Calculated properties

| Formula | Space group | System | Method | Remark | Result |
|---|---|---|---|---|---|
| In₈PAs₆Sb | Pmm2, #25 | neutral interstitial fluorine atom (Fᵢ), 32-atom cell | DFT (r2SCAN) | - | largest shift of a host atom 0.272 Å |
| NiRuTa₂Si₂(11-20) surface | R3m, #160 | 10.2 Å film | SCAN+rVV10 | doubtful: it includes the strain energy of another functional's geometry | surface energy 2.83 J/m2 |
| V₃Ti₂Si₄(0 1 0) surface | P2₁/c, #14 | 9.6 Å film | DFT (r2SCAN) | - | work function 3.79 eV |
| GdRbO₂(11-20) surface | R-3m, #166 | 5.3 Å film | DFT (r2SCAN) | - | net magnetic moment 1.75 μB/atom |